Computed values

With r²SCAN, we obtain for hexagonal Au₇Al₃ (P6₃mc, #186) a ΔHf of -0.28 eV atom⁻¹.